First-principles data

We ran r2SCAN-D4//ωB97X-D3(BJ) on the gas-phase oxidative addition Co(CH2CHCH2)(CO)2 + H2 → CoH2(CH2CHCH2)(CO)2 (remark: the same calculation in ωB97M-V missed its lab check on activation energies) and found that its singlet TS enthalpy at 298 K with respect to the isolated reactants (step 2 of 2) is 11.2 kJ mol⁻¹.

We ran HSE06 on r2SCAN geometries on an O atom (bonded to 2 Ga and 1 Zn; 3.24 Å from the defect) at an O vacancy holding one H (charge -1; as H on metal; the missing O was bonded to 2 In and 1 Ga; nearest metals Zn at 1.7 Å, In at 2.0 Å, In at 2.5 Å, Zn at 3.0 Å and Ga at 3.5 Å) in a-InGaZnO4 model prepared by cooling at 270 K/ps (remark: such values missed their lab check; a learned potential made the glass; it may ionize in a larger cell; metals trap two of the electrons, and in HSE06 such forms are almost never as stable as charge +1) and found that its ¹⁷O quadrupole coupling constant (C_Q) is 5.58 MHz.

When the IDB*-type inversion domain boundary on the (10-10) plane of gallium nitride (P63mc, hexagonal) (under 2% compressive biaxial strain in the plane, repeated every 31 Å) is calculated with HSE06 on r2SCAN geometries (remark: not checked against measurements), the computed Eg without the fault is 3.367 eV.

When the formation of Ru(SiH3)2(CO)4 from Ru(CO)4 and Si2H6 by gas-phase oxidative addition is calculated with PBE0-D3(BJ)//ωB97X-D3(BJ) (remark: the same calculation in ωB97M-V missed its lab check on activation energies), the activation enthalpy at 298 K relative to the separated reactants on the singlet surface is -24.5 kJ mol⁻¹.

We ran DFT-r2SCAN on nickel in an interstitial position in zinc-blende SiGe (F-43m, cubic) (an ordered alloy, in the lowest form on its migration path) (remark: not checked against measurements) and found that its relaxation volume ΔV_rel of the 0 charge state is 5.7 Å3.

We ran DFT-r2SCAN on lithium on the aluminum site in intermetallic Al3Li (Pm-3m, cubic) and found that its relaxation volume V_rel calculated with a supercell of 108 lattice sites is 1.0 Å3 and its net atomic charge of antisite Li from Bader analysis is 0.84 e.

We ran RPBE on r2SCAN+rVV10 geometries on Sc on free-standing 1L h-BN with a V_B whose 3 under-coordinated rim atoms are replaced by O (remark: the same calculation in r2SCAN+rVV10 missed its lab check) and found that its maximum binding energy over all sites, relative to the free atom (positive = bound) is 0.98 eV, its energy of the transition state for crossing the sheet, with the free atom as zero is 0.97 eV, its ΔE at the most stable site, relative to an adatom on the defect-free sheet is -1.04 eV and its energy relative to an adatom on the pristine sheet at the transition state for passing through is 0.90 eV.

We ran HISS on a threefold-coordinated C atom (Si_3≡C•) near the interface of SiO2 on polar 4H-SiC faces (0.8 Å into the 4H-SiC from interface 2, the C face, (000-1), of 4H-SiC against SiO2, total charge 0, reaction: C• + H2O → C-OH + H) (remark: one path at one site in one model; the released atom ends up bonded, not free; an end point may not be fully relaxed; not checked against measurements) and found that its reverse reaction barrier is 1.06 eV.

We ran DFT-r2SCAN on aluminum-site antimony in B2 nickel monoaluminide (Pm-3m, cubic) (remark: not checked against measurements) and found that its principal value of the isotropic elastic dipole tensor, P (positive = expansive) is 8.6 eV.

We ran r2SCAN+rVV10 on rev-vdW-DF2 geometries on an ordered monolayer of the alcohol C18H38O (R-OH → RO* + ½ H2, R = octadecyl) on bare W(110) (4.04 molecules per nm², 2 per cell) (remark: this kind of calculation missed its lab check; such changes were mostly too negative) and found that its work function shift ΔΦ on coating is -2.27 eV.

When a surface O atom (bonded to Ru, and to 2 Si of the adsorbate; 1.0 Å above the adsorbate-free surface's top heavy atom) beside reacted trisilylamine (split into H4NSi3 (on O and Ru) and 5 × H (on Ru)) on 0.25 ML O(hcp)/Ru(0001)-(2×2) (coverage 0.99 per nm²) is calculated with r2SCAN+rVV10 (remark: other products may be lower), the oxygen–ruthenium bond length is 2.23 Å and the r(O_surf–Si_ads) is 1.72 Å.

We ran DFT-r2SCAN on an O atom (neighbours Ga at 1.86 Å (which has 5 O), Ga at 1.89 Å (3 O), Ga at 1.99 Å (5 O); 3.02 Å from the defect) at an O vacancy (charge +1; the missing O was bonded to 3 Ga; nearest metals Ga at 1.9 Å, Ga at 2.0 Å, Ga at 2.5 Å, In at 3.2 Å and Ga at 3.3 Å) in amorphous InGaO_x (In/Ga = 1/2) (remark: not checked against measurements; a learned potential made the glass; it may ionize in a larger cell; this form is never the stable one in HSE06) and found that its ¹⁷O isotropic hfcc is -64.6 MHz, its ¹⁷O HFC tensor principal value of least magnitude is -53.9 MHz, its ¹⁷O HFC tensor principal value of intermediate magnitude is -54.3 MHz and its largest-magnitude principal value of the ¹⁷O hyperfine tensor is -85.5 MHz.